crystal; system; functional; remark; result
H2 adsorbed on Ru(0001) already carrying 11.8 F adatoms per square nanometre; supercell area of 1.02 nm²; optB88-vdW//rev-vdW-DF2; the same calculation in rev-vdW-DF2 missed its lab check on clean surfaces; adsorption energy (negative if bound) -0.07 eV
Ni(CH2CHCH2)2 on CH2CHCH2-precovered (2.9 nm⁻²) Ni-terminated δ-Ni2Si(100), b<a<c; supercell area of 1.05 nm²; rev-vdW-DF2; this method missed its lab check on clean surfaces; "adsorption energy (negative if bound) -0.84 eV; change in adsorption energy from the clean surface (positive if weaker) 2.20 eV"